formula, symmetry, system, theory, remark, result
"(Sr, Zr)-codoped w-AlN with Sr on 8.33% and Zr on 8.33% of cation sites", -, "fully relaxed, single Al40Sr4Zr4N48 SQS", LDA, not checked against measurements, a-axis length 3.200 angstrom; cell parameter c 5.050 angstrom
rutile TiO2, -, "(100) film at -2% biaxial strain, space group Pnnm, the ideal rutile cell's axes", PBEsol, not checked against measurements, unit-cell dimension a 4.705 angstrom; cell length b 4.501 angstrom; unit-cell edge length c 2.880 angstrom; V_f.u. 30.50 Å^3
"polar orthorhombic (Pca21) HfO2 with Y on 12.5% of the cation sites, Si on 6.25% of the cation sites and compensating vacancies on 3.12% of the O sites", -, "stress-free, one quasi-random Hf26Y4Si2O62 cell", r2SCAN+rVV10, not checked against measurements; the polar phase is strongly distorted, a-axis length 5.259 angstrom; b-axis length 5.058 angstrom; cell parameter c 5.093 angstrom
Ru, P63/mmc, under a constant hydrostatic pressure of 4 GPa, RPBE, -, unit cell dimension a 2.722 angstrom; cell parameter along the c axis 4.294 angstrom